Simulation summary

When silicon carbide (SiC) (P63/mmc) is calculated with non-SCC DFTB (tight binding), the energy relative to the R3m structure is 1117 meV/atom.